First-principles data

Q: What does HSE06 give for adjacent substitutional niobium (on the tungsten site) and fluorine (on the sulfur site) in free-standing monolayer 2H-WS₂ (remark: such sites, shapes and spins missed their lab check)?
A: The separation between the Nb atom and its closest neighbour, F, for q = 0 is 2.24 Å, the Bader partial charge on the Nb atom, cell charge 0 is 1.72 e, the separation between the F atom and its closest neighbour, W, for q = 0 is 2.19 Å, the Bader partial charge on the F atom, cell charge 0 is -0.74 e, the total spin magnetisation (q = -1) is 1 μ_B and the separation between the Nb atom and its closest neighbour, F, for q = -1 is 2.17 Å.